1. C10H14O3Se (space group P-1): HSE06 calculated minimum direct band gap 4.76 eV, bandgap calculated with spin–orbit coupling (SOC) 4.70 eV
2. Y2O2(SO4) (space group C2/c): r2SCAN effective mass of electrons 1.10 mₑ
3. GaY4Te2Se (space group P2/m): r2SCAN+rVV10 volume 27.0 A^3/atom
4. Pt4MnSr2Si3 (space group P-4m2): r2SCAN compression modulus 122 GPa
5. Ra2AmF8 (space group C2/m): r2SCAN N_v at 300 K 6.3e+20 per cm³, splitting between the top valence band and the next same-spin band 0.03 eV, separation of the valence-band edges of the two spin channels 0.78 eV
6. La5Sb4S (space group Immm): r2SCAN+rVV10 centroid of the occupied Sb 5p PDOS (E_F = 0) -2.18 eV, S 3p orbital occupancy per atom 4.7, centroid of the occupied S 3p PDOS (E_F = 0) -4.15 eV
7. C4H14GaN (space group Pnma): r2SCAN + spin-orbit coupling r²SCAN energy gap with spin-orbit interaction 5.86 eV
8. CsAgPuCl6 (space group P-31c): r2SCAN+U volume 36.4 A^3/atom
9. C11H14ClNOS (space group P21): r2SCAN+rVV10 magnitude of the N quadrupole coupling constant 3.66 MHz, maximum nitrogen nuclear quadrupole resonance (NQR) frequency 2.99 MHz, zz component of the S electric-field-gradient tensor in its principal axis system -18.0 ×10²¹ V/m², quadrupole asymmetry parameter for sulfur 0.55, magnitude of the S quadrupole coupling constant 30.3 MHz, maximum sulfur nuclear quadrupole resonance (NQR) frequency 15.9 MHz
10. Ni2CrV3P6O24 (space group P1): r2SCAN+U Pugh ratio (K/G) 2.51, longitudinal sound velocity 8.17 km/s, transverse sound velocity 4.16 km/s, average sound velocity 4.66 km/s, T_Debye 611 K, minimum phonon thermal conductivity 1.8 W/m·K
11. Co4Li3O8 (space group R-3m): r2SCAN+U minimum Co–O interatomic distance 1.87 Å, minimum Li–O interatomic distance 2.09 Å
12. NiCo2Ge (space group P4/mmm): r2SCAN unscreened Drude plasma energy 2.77 eV, lowest bare plasma energy over all polarisations 2.61 eV, lowest plasmon energy 18.33 eV, plasmonic figure of merit −ε′/ε″ at 633 nm 0.07, solar absorptance of an opaque sample 39 %, T_lum (film thickness 10 nm) 15 %